Calculated properties

With BEEF-vdW, we obtain for YSc2Pd3 (space group P4/mmm) (remark: doubtful: it includes the strain energy of another functional's geometry) a ΔH_f of -0.86 eV atom⁻¹.
With r2SCAN meta-GGA, we obtain for Mn5Co6Si (space group Immm) a ΔH_f of -0.27 eV atom⁻¹.
With rMS-RPBEl, we obtain for HfMoZr4N6 (space group Pm) a ΔH_f of -1.37 eV atom⁻¹.
With DFT-LDA, we obtain for Sc10Sb3As5Se2 (space group Pm) (remark: doubtful: it includes the strain energy of another functional's geometry) a ΔH_f of -1.40 eV atom⁻¹.